TiCo₈ [I4/mmm], (100) facet, 11.2 Å thick by DFT (r2SCAN) (remark: doubtful) -> mean distance to the closest neighbouring atom 2.402 Å, geometric slab thickness excluding atomic radii 9.784 Å, shortest interatomic distance 2.310 Å
RhNi₂Te₆ [P-31m], (10-10) facet, 11.6 Å thick by DFT (r2SCAN) -> mean distance to the closest neighbouring atom 2.507 Å, shortest interatomic distance 2.458 Å
Bi₂SbTe [R-3m], (11-20) facet, 11.5 Å thick by DFT-PBEsol -> mean distance to the closest neighbouring atom 3.022 Å, geometric slab thickness excluding atomic radii 9.279 Å, shortest interatomic distance 2.939 Å
ScHfAg [Pnma], (001) facet, 6.0 Å thick by DFT (r2SCAN) -> mean distance to the closest neighbouring atom 2.939 Å, geometric slab thickness excluding atomic radii 3.811 Å, shortest interatomic distance 2.931 Å
FePd5Cu6 [Immm], (001) surface, 11.5 Å film by DFT-PBEsol -> mean distance to the closest neighbouring atom 2.546 Å, geometric slab thickness excluding atomic radii 9.660 Å, shortest interatomic distance 2.497 Å
Nb2W2O11 [R-3m], sheet, 2 layers by HSE06+D3 -> mean distance to the closest neighbouring atom 1.808 Å, z_max − z_min of the atomic positions 17.73 Å, average layer-to-layer distance 8.566 Å
Ag6Al [R-3], (0001) surface, 9.3 Å film by DFT (r2SCAN) -> mean distance to the closest neighbouring atom 2.826 Å, geometric slab thickness excluding atomic radii 7.110 Å, shortest interatomic distance 2.807 Å
Au₅Cu₄Ge [P4/mmm], (101) facet, 12.2 Å thick by DFT-PBEsol -> mean distance to the closest neighbouring atom 2.599 Å, geometric slab thickness excluding atomic radii 11.37 Å, shortest interatomic distance 2.522 Å
Fe2CoPtNi2 [P4mm], (110) surface, 5.5 Å film by DFT-PBEsol -> mean distance to the closest neighbouring atom 2.437 Å, geometric slab thickness excluding atomic radii 3.844 Å, shortest interatomic distance 2.373 Å
La2BiTe [R-3m], (11-20) surface, 6.9 Å film by DFT (r2SCAN) -> mean distance to the closest neighbouring atom 3.215 Å, geometric slab thickness excluding atomic radii 4.967 Å, shortest interatomic distance 3.126 Å
CrCo4 [I4/m], (001) surface, 3.4 Å film by DFT-PBEsol (remark: doubtful: the cells may differ in a second way, such as a distortion that only some of them made, so their differences needn't come from the stated change) -> mean distance to the closest neighbouring atom 2.327 Å, geometric slab thickness excluding atomic radii 2.297 Å, shortest interatomic distance 2.258 Å
Mg₃PtGa₃Ge₂ [P-62m], (10-10) facet, 5.8 Å thick by DFT (r2SCAN) -> mean distance to the closest neighbouring atom 2.614 Å, geometric slab thickness excluding atomic radii 4.467 Å, shortest interatomic distance 2.533 Å